Simulation summary

With transition-state theory on r2SCAN+rVV10 with PBEsol's prefactor, we obtain for a lone iridium adatom at an A step on Ir(111) whose edge has manganese in every second site (remark: this method missed its lab check on barriers; the adatom is metastable, as it's lower once it enters or rearranges the surface; the added element's arrangement is assumed; the prefactor is assumed, and may be tenfold off; only a scale, as the barrier is under 3 kT) a rate per path of descending the step by exchange (250 °C) of 2.5e+11 s⁻¹ and a rate per path of descending the step by exchange (400 °C) of 4.2e+11 s⁻¹. Calculations on Rh adatom at a close-packed Cu(100) step with transition-state theory on RPBE with r2SCAN+rVV10's prefactor (remark: the same calculation in r2SCAN+rVV10 missed its lab check on barriers; the adatom is metastable, as it's lower once it enters or rearranges the surface; the prefactor is assumed, and may be tenfold off) yield a rate per path of descending the step by exchange (25 °C) of 46000 s⁻¹, a rate per path of descending the step by exchange (100 °C) of 1.8e+06 s⁻¹, a rate per path of descending the step by exchange (250 °C) of 1.2e+08 s⁻¹ and a rate per path of descending the step by exchange (400 °C) of 1.2e+09 s⁻¹. Calculations on a Ru monomer at a triangular-microfacet B step of Ru(0001) with every third edge atom replaced by Ti with transition-state theory on r2SCAN+rVV10 with PBEsol's prefactor (remark: this method missed its lab check on barriers; the adatom is metastable, as it's lower once it enters or rearranges the surface; functionals disagree on its spin; the slab's magnetism may be an artefact; the added element's arrangement is assumed; the prefactor is assumed, and may be tenfold off) yield a rate per path of descending the step by exchange (25 °C) of 2.9e+08 s⁻¹, a rate per path of descending the step by exchange (100 °C) of 2e+09 s⁻¹, a rate per path of descending the step by exchange (250 °C) of 1.7e+10 s⁻¹ and a rate per path of descending the step by exchange (400 °C) of 5.6e+10 s⁻¹. Calculations on Ti adatom at a close-packed Mo(110) step with transition-state theory on r2SCAN+rVV10 (remark: this method missed its lab check on barriers; the slab's magnetism may be an artefact; the prefactor is assumed, and may be tenfold off) yield a rate per path of descending the step by exchange (25 °C) of 0.00015 s⁻¹, a rate per path of descending the step by exchange (100 °C) of 0.29 s⁻¹, a rate per path of descending the step by exchange (250 °C) of 1600 s⁻¹ and a rate per path of descending the step by exchange (400 °C) of 190000 s⁻¹. With transition-state theory on r2SCAN+rVV10 with PBEsol's prefactor, we obtain for a single iridium adatom at an A-type step, with its square microfacet, on Rh(111) (remark: this method missed its lab check on barriers; the adatom is metastable, as it's lower once it enters or rearranges the surface; the slab's magnetism may be an artefact; the prefactor is assumed, and may be tenfold off) a rate per path of descending the step by exchange (25 °C) of 4.5e+09 s⁻¹, a rate per path of descending the step by exchange (100 °C) of 1.6e+10 s⁻¹ and a rate per path of descending the step by exchange (250 °C) of 6.5e+10 s⁻¹.